Simulation summary

(110) bcc Ra surface, 17.9 Å thick layer by GGA-PBEsol → near-Fermi-level density of states (DOS, window half-width ≈ 0.2 eV) 1.042 states/eV per atom